When the removal of one surface atom as SiS(g) on bare buckled-dimer Si(100), p(2×2) cell, following sulfur adsorption to 1.7 × 10¹⁴ cm⁻² (1.18 nm² cell) is calculated with RPBE//r2SCAN+rVV10 (remark: not checked against measurements; an upper bound), the energy required for removal at the least strongly held site found, any ligands being taken from the surface is 3.58 eV.